| compound | case | theory | remark | ¹⁷O quadrupole coupling C_Q (eQV_zz/h) [MHz] |
|---|---|---|---|---|
| low-density non-crystalline InGaZnO₄ (mass density 4.75 g/cm³) | O atom (bonded to 3 In; 3.84 Å from the defect) at interstitial H (charge +1; as a hydroxyl; nearest metals Ga at 2.6 Å, In at 2.8 Å, Ga at 2.9 Å, Zn at 3.0 Å and Zn at 3.4 Å) | HSE06 on r2SCAN geometries | such values missed their lab check; a learned potential made the glass | 5.78 |